{"compound": "Ta2O5", "space_group": "Pmmn", "system": "-1% uniaxial strain along [001]", "observed": "unstrained Ta2O5 (phase not stated): band gap = 4.0 eV", "method": "DSH", "calculated band gap Eg [eV]": 4.70}
{"compound": "Hf3VC2N2", "space_group": "P4mm", "method": "r²SCAN+SOC", "net magnetic moment μ [μ_B/atom]": 0.24}
{"compound": "CaTlO6Cl", "space_group": "P312", "method": "MACE-MPA-0 (machine-learned potential)", "elastic stiffness c11 [GPa]": 95.50, "elastic stiffness c12 [GPa]": 151.8, "elastic stiffness c13 [GPa]": 24.87, "elastic stiffness c33 [GPa]": 64.68, "elastic stiffness c44 [GPa]": 20.44}
{"compound": "SbSO", "space_group": "I4/mmm", "system": "-1% uniaxial strain along [110]", "method": "AM05", "density of states N(E) averaged over approximately EF ± 0.2 eV [states/eV per atom]": 0.100, "total energy per atom referenced to zero strain [meV per atom]": 0.817, "stress along the uniaxial loading direction (positive for tension) [GPa]": -1.907}
{"compound": "MgFePt2", "space_group": "P4/mmm", "system": "-0.5% biaxial strain in the (001) plane", "method": "SevenNet-l3i5 (machine-learned potential)", "remark": "doubtful: it relaxed to a cell whose proportions differ from the given one's by over 8%; without LO-TO splitting", "maximum zone-center phonon frequency (no LO-TO splitting) [1/cm]": 344}
{"compound": "CaNa2SiSTe3", "space_group": "Cm", "method": "DD-PBE0", "calculated smallest valence-to-conduction band gap at the same k-point [eV]": 2.059}
{"compound": "TaW2CN2", "space_group": "Cm", "method": "SevenNet-0 (machine-learned potential)", "compression modulus [GPa]": 331}
{"compound": "Y6SnSiC2", "space_group": "Fm-3m", "method": "HSE06", "heat of formation [eV/atom]": -0.68}